{"compound": "AuCuSn2 (10-10) surface", "space_group": "P-3m1", "system": "film 14.9 angstroms in thickness", "method": "rev-vdW-DF2", "electronic density of states near the Fermi level (within about 0.2 eV) [states/eV per atom]": 0.415}
{"compound": "NbO8Ta2W", "space_group": "Imm2", "method": "DFT-PBE", "electronic density of states near the Fermi level (within about 0.4 eV) [states/eV per atom]": 0.389}